Computed values

* InMgHo (P6̄2m, #189): r2SCAN ε_2 at 3 eV excluding the intraband (Drude) term 13, ε_2 at 5 eV excluding the intraband (Drude) term 7.3